{"compound": "adsorbate-free Ru(0001)", "system": "reacted InMe3 (split into CH3In (on Ru) and 2 × CH3 (on Ru)), coverage 0.99 per nm²", "method": "r2SCAN on r2SCAN+rVV10 geometries", "remark": "other products may be lower", "work function Φ of the adsorbate/substrate system [eV]": 4.09}
{"compound": "first transition state in the aqueous cleavage of the Si-O bond of Si(OSiH3)3-OH (a cluster model of SiO2) by H2O2 (keeping its O-O bond)", "system": "3 further explicit waters, etchant at 1 mol/L, associative path; at this point: Si-O forms and 3 H transfers", "method": "ωB97M-V/SMD//B3LYP-D4", "WBI of the Si–O bond to the leaving group": 0.68, "central Si atomic charge (IAO) [e]": 1.85, "IAO charge on the leaving O [e]": -0.86, "Wiberg bond index of the forming Si–O bond": 0.46}
{"compound": "tin cluster containing 2 atoms, supported on titanium(0001)", "system": "lowest form found, unreacted with the surface", "method": "RPBE", "remark": "the same calculation in r2SCAN+rVV10 missed its lab check; the slab's magnetism may be an artefact", "binding energy per atom relative to isolated adatoms (positive = bound) [eV]": 0.04, "ΔE for detaching one adatom to infinite separation on the surface [eV]": 0.08, "per-atom atomisation energy of the adsorbed cluster into gas-phase atoms, leaving the clean slab [eV]": 3.82}
{"compound": "rock-salt MgO", "system": "(111) film clamped to the lattice of NbN, space group R-3m, pseudocubic axes a ≤ b ≤ c, single domain at 0 K and fixed strain", "method": "DFT-LDA", "remark": "not checked against measurements; r2SCAN+rVV10 misses the rise in permittivity seen in real (Be,Mg)O films", "mean zero-frequency dielectric permittivity ε(0)": 12.3, "out-of-plane static dielectric constant": 12.0, "static εr (E ∥ a)": 12.3, "static dielectric constant along b": 12.3, "static permittivity parallel to the c axis": 12.3}
{"compound": "bulk polar orthorhombic (Pca21) ZrO2", "method": "one-shot HSE06 on r2SCAN+rVV10 orbitals and geometries", "remark": "not checked against measurements", "ΔE_tot w.r.t. the bulk P21/c phase [meV per cation]": 62.4}
{"compound": "ion-pair production in the gas phase (e + RhCl2 → RhCl⁺ + Cl⁻ + e)", "method": "CCSD(T)//ωB97X-D3(BJ)", "remark": "not checked against measurements", "thermochemical reaction threshold ΔE(0 K) [eV]": 8.61}
{"compound": "homogeneous gas-phase silylation step MoO2Br2 + Si2H6 → MoO2(SiH3)Br + SiH3Br", "method": "PW6B95-D3(BJ)//ωB97X-D3(BJ)", "remark": "not checked against measurements; a species has a lower, rearranged form", "enthalpy change of the reaction at 298 K [kJ/mol]": 32.1}
{"compound": "Al self-interstitial diffusion along the Σ5(310)[001] symmetric tilt grain boundary of CsCl-type IrAl", "method": "DFT (r2SCAN)", "remark": "not checked against measurements; may depend on the cell's width", "activation energy for migration along [1-30] [eV]": 3.19, "minimum migration barrier over directions, relative to the bulk value [eV]": 0.72, "migration barrier in the easiest direction minus the bulk's, plus the segregation energy [eV]": -7.30}
{"compound": "HfSiO4", "space_group": "I41/amd", "system": "interstitial H, net spin 1 μB at charge 0 and 0 μB at charge -1", "method": "hybrid DFT (HSE06)", "remark": "one charge is never the lowest (negative U); such energies were too low in their lab check", "vertical PL energy, conduction band electron captured by the defect at q = 0 [eV]": 1.31, "E_abs for electron photoemission to the conduction band from q = -1 (vertical) [eV]": 5.83, "vertical optical emission energy, defect to valence band, charge -1 before capture [eV]": 1.41, "optical ionization energy (vertical) for hole detrapping from charge 0 [eV]": 5.93}
{"compound": "Mo", "space_group": "Im-3m", "system": "step along [0-11] (that of faces tilted towards (100)) on the (211) surface, unreconstructed, one layer high", "method": "LDA on rescaled PBEsol geometries", "remark": "not checked against measurements; not resolved from the numerical error", "step-step repulsion strength A (energy per length A/w² at step spacing w) [meV Å]": -292}
{"compound": "bare W(110)", "system": "reaction [C2H5O]* + HfCl4 → Cl* + [C2H5O]HfCl3 at a full inhibitor layer of ethanol (bound by EtOH → C2H5O* + ½ H2; 6.7 per nm²), less one molecule per cell,, 1.48 nm² cell, gas at 10 Pa", "method": "transition-state theory on rev-vdW-DF2//r2SCAN+rVV10", "remark": "not checked against measurements; from a constrained structure, not a true saddle; the reference layer relaxed to a lower form; the top may be a constrained point on the way into the layer; with estimated vibrations", "decadic logarithm of the rate coefficient in s⁻¹ for reaction out of the adsorbed state at 250 °C": 0.2}
{"compound": "IrSi", "space_group": "No. 62", "system": "free-standing 0.59 nm diameter [001] nanowire, 12 atoms per repeat, as Ir6Si6", "method": "RPBE on rescaled r2SCAN geometries", "remark": "not checked against measurements; partly reconstructed from the ideal cut", "energy ΔE above the bulk crystalline phase (T = 0 K) [eV atom⁻¹]": 1.254, "energy relative to bulk, normalised to the nominal surface area (T = 0 K) [J/m^2]": 2.04}
{"compound": "α-cristobalite SiO2(101) with 4.9 single silanols per nm²", "system": "C atom (in C7H12NZr; bonded to 3 H and N; one of 2 alike) of the adsorbed product of the step O-Zr(C5H5)(NMe2)2* → O-ZrH(C5H5)(NMe2)* + MeN=CH2 (earlier: ZrCp(NMe2)3 binds at O-H and loses NMe2 as HNMe2), coverage 0.61 per nm²", "method": "PBEsol ΔSCF on r2SCAN+rVV10 geometries", "remark": "its lab check passed, but had no case like this; the product may have lower forms", "EB(C 1s) (adsorbate-free surface E_vac = 0, calibrated to one experimental line) [eV]": 290.91}
{"compound": "CH3C(C)CH* dissociation to CH3C(C)C* + H* at the (111) surface of nickel", "method": "rev-vdW-DF2", "remark": "not checked against measurements", "ΔE_rxn (species adsorbed separately) [eV]": 0.10}
{"compound": "Ce-doped monoclinic HfO2 (P21/c) with 6.25% of cation sites substituted", "system": "clamped to the polar phase's (111) plane at +1% biaxial strain, in its own lowest orientation, one quasi-random Hf30Ce2O64 cell", "method": "r2SCAN+rVV10", "remark": "the monoclinic phase is strongly distorted", "average Bader charge of Ce [e]": 2.42, "average Bader charge of Hf [e]": 2.73, "average Bader charge of O [e]": -1.36}
{"compound": "amorphous HfO2 with 6.7 OH per nm²", "system": "reaction [C4H10N]* + HfCl4 → Cl* + [C4H10N]HfCl3 at a full inhibitor layer of butylamine (bound by BuNH2 + OH* → C4H10N* + H2O; 4.2 per nm²), less one molecule per cell,, 1.19 nm² cell", "method": "HSE06-D3(BJ)//r2SCAN+rVV10", "remark": "not checked against measurements; one patch of a glass that a learned potential made", "ΔE, separated reactants → separated products [eV]": -0.29}